Calculated properties

Formula & Symmetry & Functional & Volume per atom [Å3/atom] \\
\hline
BaIn2BiSb (barium indium bismuth antimonide) & P-3m1, #164 & r2SCAN+rVV10 & 36.3 \\
NaYV2O6 & Pmc21 & r²SCAN & 10.5 \\
BeSc2SiO6 & P21/c & r²SCAN & 8.6 \\
Ti5Ge & P21/m & r²SCAN & 16.4 \\
Ni6O5F2 & R-3m, #166 & HSE06+D3 & 9.5 \\
Ga6B (gallium boride) & Pma2, #28 & r²SCAN & 17.5 \\
Fe6PdCuAl8 intermetallic & R3m, #160 & r²SCAN & 13.2 \\
TiCoZnSb2 (titanium cobalt zinc antimonide) & Cm, #8 & r2SCAN+rVV10 & 20.0 \\